Calculated properties

r²SCAN predicts that a (100)-oriented surface of CaPtAlSi2 in I4mm, No. 107 has a surface energy of 1.00 J/m².